First-principles data

When Fe3Co3Pt2 intermetallic (Fmmm, #69) is calculated with MACE-MPA-0 (machine-learned potential), the cell volume per atom is 12.7 Å3/atom.
We ran r²SCAN on Ti3Ni3PtBi4 intermetallic (Cm, #8) and found that its cell volume per atom is 20.4 Å3/atom.
When FeIrMnAl intermetallic (F-43m, #216) is calculated with DFT-LDA (remark: doubtful), the cell volume per atom is 11.9 Å3/atom.
When Y6Ga2Al intermetallic (P-62m, #189) is calculated with GGA-PBEsol, the cell volume per atom is 25.8 Å3/atom.